Calculated properties

We ran DFT (LDA) on ordered PbSi₀.₅Ge₁.₅ in No. 8 (+3.6% [001] uniaxial strain, lateral dimensions fixed) and found that its density of states within about 0.2 eV of the Fermi level is 0.082 states/eV per atom, its energy relative to the unstrained cell is 9.243 meV/atom and its uniaxial stress, positive in tension is 3.039 GPa.

We ran optB86b-vdW on ThB6 in Pm-3m (+1.6% biaxial strain in the (001) plane, other dimensions held) and found that its density of states within about 0.2 eV of the Fermi level is 0.240 states/eV per atom.

When AuPdSi₂ (gold palladium silicide) in No. 63 is calculated with DFT (r2SCAN), the density of states within about 0.2 eV of the Fermi level is 0.393 states/eV per atom.

When Sb₃AgSn in No. 8 (at the lattice parameters of In₃AgSn) is calculated with SCAN, the density of states within about 0.2 eV of the Fermi level is 0.499 states/eV per atom.